Computed values

- ordered Hf0.75Ti0.25O2 (#42), neutral point defect Ti_i, 24-atom simulation cell, with respect to the elemental phases: MACE-MPA-0 (machine-learned potential) defect formation energy 1.89 eV
- SrScIr4 (#216), neutral point defect Ir_Sc, 24-atom simulation cell, with respect to the elemental phases: PBEsol defect formation energy 4.55 eV
- ordered Sn0.375Si0.125Ge0.5 (#8), neutral point defect Vac_Sn (site 2 of 3), 32-atom simulation cell, with respect to the elemental phases: PBE defect formation energy 1.71 eV
- GaAl2N3 (#8), neutral point defect O_i, 36-atom simulation cell, with respect to the elemental phases: PBEsol defect formation energy 1.17 eV
- Si2CGe (#25), neutral point defect Vac_Si (next to 2 C), 32-atom simulation cell, with respect to the elemental phases: PET-OMat-S (machine-learned potential) defect formation energy 1.62 eV
- In3GaPSb3 (Pmm2), neutral Sb vacancy (site 1 of 3), 32-atom cell, from the pure elements: MACE-MPA-0 (machine-learned potential) defect formation energy 1.68 eV
- ordered In0.75Ga0.25Se0.75S0.25 (#156), neutral point defect Ga_S, 32-atom simulation cell, with respect to the elemental phases: PET-OMat-S+D3(BJ) (machine-learned potential) defect formation energy 3.00 eV
- NbTi3Si4 (#47), neutral point defect Si_Nb, 32-atom simulation cell, with respect to the elemental phases: SevenNet-l3i5 (machine-learned potential) defect formation energy 0.14 eV